Calculated properties

Task: estimate the DFT-r2SCAN result for CaZrGe2O7 in C2.
Answer: electron density of states mass 0.52 m_e, effective density of conduction states at 300 K 9.4e+18 per cm³, distance to the next conduction band 0.62 eV, hole mass 3.4 m_e, hole density of states mass 4.9 m_e and effective density of valence states at 300 K 2.7e+20 per cm³

Q: What does r2SCAN+rVV10 give for RbAgPuBr₆ in P3̄1c?
A: The electron density of states mass is 13 m_e, the effective density of conduction states at 300 K is 1.2e+21 per cm³, the distance to the next conduction band of its spin is 0.22 eV, the hole mass is 11 m_e, the hole density of states mass is 7.8 m_e and the effective density of valence states at 300 K is 5.4e+20 per cm³.

Q: What does DFT-r2SCAN give for LaAs₃O₉ in Cmcm?
A: The electron density of states mass is 0.41 m_e, the effective density of conduction states at 300 K is 6.6e+18 per cm³, the distance to the next conduction band is 1.09 eV, the hole mass is 1.9 m_e, the hole density of states mass is 2.6 m_e and the effective density of valence states at 300 K is 1e+20 per cm³.

Task: estimate the DFT-r2SCAN result for Pa(SO₄)₂F in P3̄m1.
Answer: electron density of states mass 9.8 m_e, effective density of conduction states at 300 K 7.8e+20 per cm³, distance to the next conduction band 0.00 eV, hole mass 4.5 m_e, hole density of states mass 15 m_e and effective density of valence states at 300 K 1.5e+21 per cm³

Task: estimate the r2SCAN+rVV10 result for Tl₂MnTe₂ in Ibam.
Answer: electron density of states mass 1.2 m_e, effective density of conduction states at 300 K 3.3e+19 per cm³, distance to the next conduction band of its spin 0.03 eV, hole mass 0.85 m_e, hole density of states mass 1.5 m_e and effective density of valence states at 300 K 4.7e+19 per cm³

Q: What does r2SCAN+rVV10 give for ordered Mg₀.₇₅Hg₀.₂₅Po in P4̄3m?
A: The electron density of states mass is 0.062 m_e, the effective density of conduction states at 300 K is 3.9e+17 per cm³, the distance to the next conduction band is 1.78 eV, the hole mass is 0.74 m_e, the hole density of states mass is 2.5 m_e and the effective density of valence states at 300 K is 1e+20 per cm³.

Task: estimate the r2SCAN+rVV10 result for MgInNpCl₆ in P3̄1c.
Answer: electron density of states mass 24 m_e, effective density of conduction states at 300 K 3e+21 per cm³, distance to the next conduction band of its spin 0.00 eV, distance to the conduction bottom of the other spin 0.83 eV, hole mass 28 m_e and hole density of states mass 15 m_e

Task: estimate the r2SCAN+rVV10 result for Tl₃Sm₃HfS₈ in R3̄m.
Answer: electron density of states mass 0.78 m_e, effective density of conduction states at 300 K 1.7e+19 per cm³, distance to the next conduction band 0.47 eV, hole mass 0.41 m_e, hole density of states mass 0.47 m_e and effective density of valence states at 300 K 8e+18 per cm³